DFT results

r²SCAN+rVV10 run on Mg2Al2Se5 (P-3m1) finished: formation energy per atom = -1.21 eV/atom
r²SCAN run on LiMn2N2 (Pc) finished: formation energy per atom = -0.53 eV/atom